Calculated properties

Compound, Space group, Method, Result
ScRu2GaC, Cmcm, r²SCAN, "ε″ (interband, 3 eV) 15; ε″ (interband, 5 eV) 9.3"
Pt₂MoGeSi₂, Pmc2₁, r²SCAN, "ε″ (interband, 0.5 eV) 18; ε″ (interband, 0.75 eV) 9.4; ε″ (interband, 1 eV) 8.5; ε″ (interband, 1.25 eV) 10; ε″ (interband, 1.5 eV) 15; ε″ (interband, 2 eV) 17"